First-principles data

Q: What does rev-vdW-DF2 give for the surface reaction Ru(PF3)(ads) → Ru(ads) + PF3(ads) on Ru(0001) (P precoverage 5.9 nm⁻²) (supercell area of 1.02 nm²) (remark: this method missed its lab check on clean surfaces' barriers; the surface itself rearranges; the barrier may be too low, as DFT didn't follow the whole path; the clean surface's value is doubtful)?
A: The change in transition-state energy from the clean surface, with both energies relative to the gas is 0.16 eV.

Task: estimate the GGA-PBEsol result for the band of the antisymmetric C-H stretch of CH3 bonded to O (16 modes per cell) on α-cristobalite SiO2(101) with 4.9 OCH3 per nm² (1.6 nm² cell).
Answer: mean bond length ⟨r⟩ of the stretching bonds 1.104 angstrom

Task: estimate the r²SCAN result for one H trapped in an O vacancy in amorphous InGaZnO4 (H bound to a pair of In atoms at distances of 1.92 and 1.98 Å, q = +1, no O closer to H than the one at 2.56 Å) (remark: a learned potential made the glass; this method's wavenumbers just missed their lab check).
Answer: frequency of the highest harmonic H mode 1365 cm⁻¹ and q_Bader(H) -0.47 e

Q: What does r²SCAN+rVV10 give for an inhibitor layer of chlorotrimethylsilane (bound by SiMe3Cl + H* → SiC3H9* + HCl) on a-HfO2 (6.7 OH/nm²) (surface cell area 1.19 nm²) (remark: this method missed its lab check on layers' densities and losses; one patch of a glass that a learned potential made)?
A: The saturated surface coverage, with filling stopped when sites run out or the energy gain per further molecule is more than 0.5 eV below that of the first is 2.5 molecules per nm².

Q: What does r²SCAN+rVV10 give for a C atom (in C6H5S; bonded to 2 C and S, and to Mo of the surface) of reacted PhSH (split into C6H5S (on Mo) and H (on Mo)) on bare Mo(110) (coverage 0.89 per nm²) (remark: other products may be lower)?
A: The C-C bond length (min) is 1.44 angstrom, the C-C bond length (max) is 1.45 angstrom, the internuclear distance of the carbon-sulfur bond is 1.82 angstrom, the adsorbate–surface C–Mo bond length is 2.15 angstrom and the height z (z = 0 at the top heavy atom of the adsorbate-free surface) is 2.2 angstrom.

Q: What does a collision-limit estimate on CCSD(T)//PBE0-D3(BJ) give for the gas-phase reaction AsH2(OMe) → AsH2 + OMe (remark: not checked against measurements)?
A: The upper limit of log10 k∞ (k∞ in s⁻¹) at 200 °C is -12.3, the upper limit of log10 k∞ (k∞ in s⁻¹) at 300 °C is -7.0 and the upper limit of log10 k∞ (k∞ in s⁻¹) at 400 °C is -3.3.